Calculated properties

| formula | space group | theory | elastic tensor component C13 [GPa] | elastic tensor component C33 [GPa] | elastic tensor component C44 [GPa] | directionally averaged bare plasma frequency [eV] | unscreened plasma energy in the basal plane [eV] | intraband plasma energy for polarisation parallel to the c axis [eV] |
|---|---|---|---|---|---|---|---|---|
| BaPdInSn | R3m | DFT (PBEsol) | 35.44 | 59.55 | 22.70 | 4.107 | 4.456 | 3.299 |